When L10 AuCu is calculated with WC, the density of states N(E) averaged over approximately EF ± 0.2 eV is 0.278 states/eV per atom and the mean Fermi speed is 9.593 10⁵ m/s.